{"formula": "trigonal La2O2(CN2) (lanthanum dioxymonocyanamide)", "sg": "P-3m1, No. 164", "case": "T = 300 K", "xc": "r²SCAN", "median free path (heat carriers) [nm]": 27, "median speed (heat carriers) [km/s]": 2.8, "median lifetime (heat carriers) [ps]": 9.6}